Simulation summary

compound	space group	case	functional	remark	result
Ca₃TeC₃	#187	-	HSE06	-	theoretical energy gap 1.46 eV
Cu2O	P43212	(100) surface, 3.7 Å film	PBEsol	doubtful: a label or description may not fit the structure that was computed	E_surf 0.58 J m-2
Sr₂In₃	#12	Hg_In (9-fold site), 1 in 18	PBEsol	-	substitution energy -0.15 eV
Ti₅Nb₅Si₆	#38	Ta_Nb (next to 6 Nb, 5 Si and 4 Ti), 1 in 10	r2SCAN	-	a 5.101 Å; unit-cell parameter b 13.18 Å; lattice parameter c 7.396 Å; doped-site bond distance d_avg, averaged over the 15 nearest neighbours 3.028 Å; change in average atomic volume -0.140 %
KLi₃Ta₄O₁₂	#204	N_O, 1 in 24	PBEsol	-	substitution energy 5.35 eV
EuZnCuGa₂	#24	-	PBEsol	-	average volume per atom 17.9 Å3/atom
LaSeCl (100)	#62	18.8 Å film	HISS	-	E_vac − E_CBM 4.36 eV
LaY₄Bi₄Sb	#71	-	MACE-MPA-0 (machine-learned potential)	-	average volume per atom 32.6 Å3/atom
YMoO₃ (001)	#62	10.4 Å film	PBEsol+DMFT	not the ground state	max. long-lived d moment (PM state) 2.641 μB; largest instantaneous d-electron local moment 2.843 μB
V₃W₆Cr₂ (110)	#12	4.2 Å film	PBEsol	-	E_surf 3.45 J m-2
TaRe₃S₄Te₄	#160	P_Te (next to 3 Re), 1 in 16	r2SCAN+D3(BJ)-ATM	-	N(E) within ~0.4 eV of EF 0.379 states/eV per atom
Ti₅WGe₂Si₂ (010)	#65	4.4 Å film	r2SCAN	-	workfunction 3.80 eV